First-principles data

- a-InGaZnO4 (cooling rate 270 K/ps), O atom (neighbours Ga at 1.87 Å (which has 4 O), Ga at 1.88 Å (4 O), In at 2.20 Å (6 O)), non-defective cell, melt-quench realization 2, spectrum broadened by 1 eV, photon energies calibrated using the experimental ZnO peak: LAK with a full core hole on r²SCAN geometries (remark: not checked against measurements; a learned potential made the glass) peak cross-section of the O K-edge absorption (1st of 3 peaks) 1.08 Mb, peak cross-section of the O K-edge absorption (2nd of 3 peaks) 0.96 Mb, peak cross-section of the O K-edge absorption (3rd of 3 peaks) 0.32 Mb